First-principles data

crystal & space group & case & method & remark & result \\
\hline
TaNb3Se8 & R3m & - & vdW-DF2 & doubtful: it includes the strain energy of another functional's geometry & energy of mixing from TaSe2 and NbSe2 in the R3m structure -6.658 meV/atom \\
MgYCu & P-62m & Lu_Y defect, with 11.1% lutetium & r2SCAN & - & density of states within about 0.4 eV of the Fermi level 0.794 states/eV per atom \\
(0001) V3Se4 surface & P63/m & 6.6 Å slab & r2SCAN & - & density of states within about 0.2 eV of the Fermi level 0.835 states/eV per atom \\
Ti3IrCo2 & P-3m1 & (10-10) surface, 7.3 Å film & PBEsol & - & magnetic moment 0.00 μB per atom \\
ZrCoCu2 & I4/mmm & - & PET-OMat-S (machine-learned potential) & without LO-TO splitting & highest zone-center phonon 240 cm⁻¹ \\
Sc5PdNi4 & P4/mmm & Pd_Sc× defect (site 1 of 3), relative to the pure elements, supercell of 40 atoms & r²SCAN+rVV10 & doubtful: it includes the strain energy of another functional's geometry & formation energy 0.59 eV \\
(010) AuAg3 surface & C2/m & 4.3 Å slab & LDA & doubtful: it includes the strain energy of another functional's geometry & surface energy 1.64 J/m² \\
(311) La3Sb surface & Pm-3m & 8.9 Å slab & r2SCAN & - & work function 2.76 eV \\